| formula | space group | system | functional | remark | top zone-centre optical mode [cm^-1] |
|---|---|---|---|---|---|
| tetragonal Ti4RuPd | P4/mmm, No. 123 | (001) biaxial strain, ε = -3% | HISS | without LO-TO splitting | 358 |